Computed values

* Br6 Fe1 Zr1 (C2/m, no. 12): rMS-RPBEl largest local spin magnetic moment μ$_{spin}$ 3.548 Bohr magnetons
* Cd4ZnS4Se (Imm2): PBEsol volume 24.1 Å3/atom
* mitrofanovite Pt$_{3}$Te$_{4}$, Re$_{\mathrm{Pt}}$ defect (next to 3 Pt and 3 Te), 1 in 12: r²SCAN+SOC (remark: doubtful: it includes the strain energy of another functional's geometry) substitution energy E$_{sub}$ 2.35 eV
* Ba3 Fe2 O9 Sn1 (P$\bar{3}$m1, no. 164): PBEsol volume 12.6 Å3/atom
* NaHClBr (Cm), (010) surface, 6.6 Å film: r²SCAN CBM depth below vacuum 1.53 eV
* Sc6Zr3SO2 (C2/m): LDA volume 17.7 Å3/atom
* H1 O1 Se1 Y1 (P2$_{1}$/m, no. 11), (010)-oriented surface, 13.8 Å film: r²SCAN+D3(BJ) surface energy γ 0.86 J/m^2
* monoclinic V$_{6}$C$_{5}$ (C2/m, no. 12), Vac$_{\mathrm{C}}$[0] defect (site 3 of 3), 33-atom cell, C-rich: vdW-DF-cx (remark: doubtful: it includes the strain energy of another functional's geometry) formation enthalpy 1.59 eV
* Co1 Rh1 Ta4 (P4/mcc, no. 124), (101)-oriented surface, 7.8 Å film: r²SCAN electron work function 4.32 eV
* Mg2 Nb2 O7 (C2/m, no. 12), (010)-oriented surface, 13.1 Å film: r²SCAN calculated E$_{gap}$ 4.06 eV
* Au1 H2 Li1 (R$\bar{3}$m, no. 166): optB86b-vdW (remark: doubtful: it includes the strain energy of another functional's geometry) enthalpy of formation -0.24 eV per atom
* Si2 Ta2 Zr1 (P4/mbm, no. 127), (101)-oriented surface, 9.3 Å film: HSE06 density of states within about 0.2 eV of the Fermi energy 0.415 states/eV per atom
* Pd1 Pt5 (P4/mmm, no. 123), Li$_{\mathrm{Pd}}$ defect, 1 in 4: r²SCAN unit cell dimension a 2.764 angstrom, length of lattice vector c 11.87 angstrom, average bond length at the dopant site (12 nearest neighbors) 2.754 angstrom, volume change per atom -0.734 %
* B2 Fe3 (P4/mbm, no. 127): PET-OMat-S (machine-learned potential) elastic stiffness coefficient c$_{44}$ 167.7 GPa, Hill-averaged Poisson ratio 0.277, longitudinal acoustic velocity (polycrystalline average) 7.174 km s⁻¹, polycrystalline transverse sound velocity 3.984 km s⁻¹, elastic-constant Debye temperature T$_{D}$ 643.3 K
* Cs1 Mo1 O3 (P2$_{1}$/m, no. 11), (110)-oriented surface, 8.0 Å film: BLYP E$_{vac}$ − E$_{VBM}$ 2.98 eV
* indium monobismuthide (P$\bar{6}$m2, no. 187), (11$\bar{2}$0)-oriented surface, 12.0 Å film: PBEsol electron work function 3.87 eV
* Ga3 Ru1 Zr2 (P6$_{3}$/mmc, no. 194), V$_{\mathrm{Zr}}$[0] defect, 36-atom cell: r²SCAN mean outward relaxation of the nearest neighbours around the defect -0.016 angstrom, greatest distance moved by any host atom 0.214 angstrom
* Cd1 Se1 Te2 Zn2 (C222, no. 21), Li$_{\mathrm{i}}$[0] defect, 24-atom cell: r²SCAN calculated widest gap in the density of states around E$_{F}$ 0.503 eV, calculated energy of the lowest unoccupied state relative to the highest occupied state 0.000 eV
* Al1 As1 Ge1 Sr2 (P2$_{1}$/m, no. 11): optB86b-vdW (remark: doubtful: it includes the strain energy of another functional's geometry) enthalpy of formation -0.74 eV per atom
* Mg3 Pd1 (P6$_{3}$cm, no. 185), Mg$_{\mathrm{Pd}}$[0] defect, 24-atom cell: HSE03 density of states within about 0.4 eV of the Fermi energy 0.361 states/eV per atom
* As1 Ca2 K2 P1 (P4mm, no. 99), H$_{\mathrm{i}}$[0] defect, 24-atom cell: SOGGA calculated widest gap in the density of states around E$_{F}$ 0.944 eV, calculated energy of the lowest unoccupied state relative to the highest occupied state 0.163 eV
* Al1 Cr1 Mn1 Ti1 (F$\bar{4}$3m, no. 216), (110)-oriented surface, 6.3 Å film: MACE-MPA-0 (machine-learned potential) surface energy γ 1.91 J/m^2
* lanthanum orthovanadate (P4/nbm, no. 125), (100)-oriented surface, 11.5 Å film: PET-OMAD-S (machine-learned potential) surface energy γ 0.20 J/m^2
* Zr3Ti2N5 (C2/m): r²SCAN unit cell dimension a 5.470 angstrom, lattice parameter b 15.75 angstrom, length of lattice vector c 3.146 angstrom